Calculated properties

Crystal; Space group; Theory; Mean interatomic distance between silver and its 9 nearest neighbouring atoms [Å]
CuAg3In3Sn; Pmm2; PBE; 2.949